Calculated properties

crystal  system  functional  average distance an electron travels between collisions at 300 K [nm]
CaF2-type PtGa2  under an applied pressure of 6 GPa  GGA-PBEsol  7.811